First-principles data

Q: What does r2SCAN meta-GGA give for tetragonal TiCo2Zn (#123)?
A: The unscreened plasma energy of free electrons is 3.60 eV, the least unscreened plasma energy over polarisations is 1.33 eV, the lowest plasmon is 14.57 eV, the sunlight absorbed by an opaque piece is 45 %, the daylight through a 10 nm film is 17 % and the width of hyperbolic range is 0.45 eV.

Task: estimate the r2SCAN + spin-orbit coupling result for triclinic CeZr7O16 (#1).
Answer: valence spin splitting 8 meV and conduction spin splitting 13 meV

Task: estimate the r2SCAN meta-GGA result for cubic MgTiCoIr (#216).
Answer: elastic constant (C11) 239 GPa, elastic constant (C12) 119 GPa and elastic constant (C44) 92.2 GPa

Task: estimate the r2SCAN+U result for monoclinic RbCr2HfO8 (#12).
Answer: quadrupole coupling size (Cr) 9.78 MHz, highest NQR line (Cr) 4.90 MHz, field gradient Vzz (Hf) -5.01 ×10²¹ V/m², field gradient's asymmetry (Hf) 0.18, quadrupole coupling size (Hf) 408 MHz and highest NQR line (Hf) 87.2 MHz

Task: estimate the r2SCAN meta-GGA result for orthorhombic IrAgB (#43).
Answer: field gradient Vzz (Ag) 10.7 ×10²¹ V/m², field gradient's asymmetry (Ag) 0.47, field gradient Vzz (B) 1.12 ×10²¹ V/m², field gradient's asymmetry (B) 0.89, quadrupole coupling size (B) 1.10 MHz and highest NQR line (B) 0.620 MHz

Q: What does r2SCAN + spin-orbit coupling give for orthorhombic Mg2PdO4 (#74)?
A: The valence spin splitting is 0.00 meV, the valence spin splitting coefficient α is 0.00 eV Å, the conduction spin splitting is 0.00 meV and the conduction spin splitting coefficient α is 0.00 eV Å.

Q: What does r2SCAN meta-GGA give for monoclinic ScMg2Au8 (#12)?
A: The resistivity times mean free path along worst axis is 17.6 ×10⁻¹⁶ Ω m².

Task: estimate the r2SCAN+rVV10 result for monoclinic CuPtSe4 (#12).
Answer: permittivity at 633 nm (ε1) -9.1 and permittivity at 633 nm (ε2) 24